Computed values

Q: What does DFT-r2SCAN give for Sm5Pt2Pb (I4/mcm)?
A: The shear modulus of elasticity is 20 GPa and the E is 54 GPa.